DFT results

C substituted for Si at the Ta-terminated WC-type TaN(0001) // Pnma NiSi(010) coincidence interface, solute on the most open Si site, one per 1.42 nm², 5:19 cell match, 7.4° rotation, TaN strain 3.5% and -3% | DFT (r2SCAN) (remark: not checked against measurements; an idealized interface, with no sites tried inside the TaN) | E_seg relative to a substitutional site in bulk NiSi (negative if bound): -1.41 eV